Computed values

ωB97M-V//ωB97X-D3(BJ) run on abstraction Zn(C2H5)2(g) + OH(g) → Zn(CH3CH)(C2H5)(g) + H2O(g) (remark: this method missed its lab check on activation energies) finished: H(TS) − H(separated reactants) at 298 K on the doublet (S = 1/2) surface = -50.3 kJ mol⁻¹
r2SCAN-D4//ωB97X-D3(BJ) run on gas-phase silylation Ru(Me-amd)2(CO)2 + SiH4 → Ru(Me-amd)(SiH3)(CO)2 + HMe-amd, HMe-amd: N,N'-dimethylacetamidine, Me-amd: N,N'-dimethylacetamidinate (remark: not checked against measurements) finished: activation enthalpy at 298 K relative to the separated reactants on the singlet surface = 49.2 kJ mol⁻¹
CCSD(T)//ωB97X-D3(BJ) run on metathesis reaction SiH2Cl2 + AlI3 → SiH2ClI + AlClI2 in the gas phase (remark: not checked against measurements; its basis overbinds saddles with such heavy atoms, so the barrier is probably too low) finished: activation enthalpy at 298 K relative to the separated reactants on the singlet surface = 47.9 kJ mol⁻¹
r2SCAN-D4//ωB97X-D3(BJ) run on gas-phase proton-transfer reaction SiHCl3 + HI → SiCl3I + H2 (remark: the same calculation in ωB97M-V missed its lab check on activation energies) finished: activation enthalpy at 298 K relative to the separated reactants on the singlet surface = 161.6 kJ mol⁻¹
ωB97M-V//PBE0-D3(BJ) run on gas-phase reaction BMe2(nBu) → BHMe2 + C4H8, C4H8: 1-butene (remark: this method missed its lab check) finished: single-step barrier height in enthalpy at 298 K = 132.6 kJ mol⁻¹, one-step free-energy barrier, ΔG‡, at T = 298 K and p = 1 bar = 140 kJ mol⁻¹, one-step free-energy barrier, ΔG‡, at T = 500 K and p = 1 bar = 143 kJ mol⁻¹, one-step free-energy barrier, ΔG‡, at T = 700 K and p = 1 bar = 146 kJ mol⁻¹
CCSD(T)//PBE0-D3(BJ) run on gas-phase reaction Mo(NMe2)4 + H2O → Mo(NMe2)3(OH) + HNMe2 (remark: not checked against measurements; the barrier from the reactants' complex may be much higher) finished: apparent enthalpy barrier of the single step at 298 K, relative to infinitely separated reactants = 4.5 kJ mol⁻¹
CCSD(T)//ωB97X-D3(BJ) run on silylation channel of the gas-phase SiH2Cl2 + Si2Cl6 reaction leading to SiH2ClSiCl3 + SiCl4 (remark: not checked against measurements) finished: activation enthalpy at 298 K relative to the separated reactants on the singlet surface = 278.8 kJ mol⁻¹
PBE0-D3(BJ)//ωB97X-D3(BJ) run on the gas-phase abstraction Ru(PhEt)(chd) + H → Ru(cyclo[CH2CHCHCHCHCH])(PhEt) + H2, PhEt: ethylbenzene, chd: 1,3-cyclohexadiene (remark: the same calculation in ωB97M-V missed its lab check on activation energies) finished: H(TS) − H(separated reactants) at 298 K on the doublet (S = 1/2) surface = -2.1 kJ mol⁻¹
ωB97M-V//PBE0-D3(BJ) run on gas-phase reaction MoEt6 + NH3 → MoEt5(NH2) + C2H6 (remark: not checked against measurements; the barrier from the reactants' complex may be much higher) finished: apparent enthalpy barrier of the single step at 298 K, relative to infinitely separated reactants = 95.4 kJ mol⁻¹, Gibbs free energy of activation at 298 K and 1 bar (one step, relative to separated reactants) = 142 kJ mol⁻¹, Gibbs free energy of activation at 500 K and 1 bar (one step, relative to separated reactants) = 172 kJ mol⁻¹, Gibbs free energy of activation at 700 K and 1 bar (one step, relative to separated reactants) = 202 kJ mol⁻¹
PBE0-D3(BJ)//ωB97M-V run on gas-phase reaction Co(acac)3 + H2O → Co(OH)(acac)2 + Hacac, acac: acetylacetonato (remark: not checked against measurements; the products need a change of spin; the barrier from the reactants' complex may be much higher) finished: apparent enthalpy barrier of the single step at 298 K, relative to infinitely separated reactants = 108.0 kJ mol⁻¹
PW6B95-D3(BJ)//ωB97X-D3(BJ) run on gas-phase reaction HfI4 + Si(NH2)4 → Hf(NHSi(NH2)3)I3 + HI, second reactant: a molecular model of an amino group; surface modeled: silicon nitride (remark: not checked against measurements; another of the model's groups binds in the highest saddle, which may lie too low) finished: activation enthalpy at 298 K relative to the separated reactants on the singlet surface = -20.0 kJ mol⁻¹
ωB97M(2)//PBE0-D3(BJ) run on the gas-phase reaction P(OMe)3 → PH(OMe)2 + HCHO (remark: not checked against measurements) finished: single-step barrier height in enthalpy at 298 K = 273.6 kJ mol⁻¹
ωB97M-V//PBE0-D3(BJ) run on gas-phase reaction SnH3(NEt2) → SnH3(NHEt) + C2H4 (remark: not checked against measurements) finished: single-step barrier height in enthalpy at 298 K = 260.3 kJ mol⁻¹, one-step free-energy barrier, ΔG‡, at T = 298 K and p = 1 bar = 260 kJ mol⁻¹, one-step free-energy barrier, ΔG‡, at T = 500 K and p = 1 bar = 260 kJ mol⁻¹, one-step free-energy barrier, ΔG‡, at T = 700 K and p = 1 bar = 260 kJ mol⁻¹
ωB97M(2)//PBE0-D3(BJ) run on gas-phase reaction GeF4 + H2O → GeF3(OH) + HF (remark: not checked against measurements; the barrier from the reactants' complex may be much higher) finished: apparent enthalpy barrier of the single step at 298 K, relative to infinitely separated reactants = 53.8 kJ mol⁻¹
ωB97M(2)//PBE0-D3(BJ) run on gas-phase reaction Si(iPr)(OMe)3 → SiH(OMe)3 + propene (remark: not checked against measurements) finished: single-step barrier height in enthalpy at 298 K = 349.8 kJ mol⁻¹
CCSD(T)//ωB97X-D3(BJ) (ωB97X-V for some structures) run on addition MoOCl4(g) + CH3OH(g) → Mo(CH3O)(OH)Cl4(g) (remark: not checked against measurements; its basis overbinds saddles with such heavy atoms, so the barrier is probably too low) finished: activation enthalpy at 298 K relative to the separated reactants on the singlet surface = 95.3 kJ mol⁻¹